First-principles data

| Compound | Space group | System | Method | Remark | Activation energy of diffusion at a fixed vacancy concentration [eV] |
|---|---|---|---|---|---|
| TaN (tantalum nitride) | P6̄2m | vacancy-assisted titanium migration, Ta-site substitutional–vacancy pair, vacancy also on the Ta site | RPBE on r²SCAN geometries | the same calculation in r2SCAN missed its lab check; may not be converged with the cell's size | 3.84 |
| Ti3SiC2 | P63/mmc | Ge migration by the vacancy mechanism, on Si's site, paired with a vacancy of Si | r2SCAN | this method missed its lab check | 0.66 |
| HfB2 | P6/mmm | V migration by the vacancy mechanism, on Hf's site, paired with a vacancy of Hf | optB86b-vdW on r²SCAN geometries | the same calculation in r2SCAN missed its lab check; may not be converged with the cell's size | 5.63 |
| NbN | P-6m2 | Sn migration by the vacancy mechanism, on N's site, paired with a vacancy of N | r2SCAN | this method missed its lab check; an upper bound | 3.56 |